Calculated properties

With DFT (PBEsol), we obtain for Cd2SnSiAs4 in I-42m a V/N of 26 Å3/atom.
Calculations on Cu$_{3}$Sn in P6$_{3}$/mmc, no. 194 with PET-OMAD-S (machine-learned potential) yield a min. optical phonon freq. at Γ (imag. as negative) of 57.71 1/cm.
Calculations on Ag in Fm$\bar{3}$m, no. 225 (+2% uniaxial strain along [110], other dimensions held) with MEAM (force field) yield a strain energy per atom of 3.202 meV atom⁻¹ and a uniaxial stress σ (positive in tension) of 2.909 GPa.
With PET-MAD-S 1.6 (machine-learned potential), we obtain for Ba$_{2}$N$_{2}$Br in C2/c, no. 15 (-2.4% uniaxial strain along [100]) a V/N of 25 Å3/atom.
Calculations on Mo$_{2}$Cr$_{3}$Fe in R$\bar{3}$m, no. 166 (+3% uniaxial strain along [11-20], other dimensions held) with DFT (r2SCAN) (remark: without LO-TO splitting) yield a highest phonon wavenumber at q = 0 (without LO–TO splitting) of 352 1/cm.
With DFT (LDA), we obtain for Nb$_{4}$Co$_{3}$Ir in I4/mmm, no. 139 a V/N of 14 Å3/atom.
Calculations on Li$_{2}$MgH$_{4}$ in I4/mmm, no. 139 with WC yield a calculated band gap E$_{g}$ of 2.2 eV.
With DFT (PBEsol), we obtain for CoNi2Fe3 in C2/m a ΔE$_{f}$ of 0.0 eV atom⁻¹.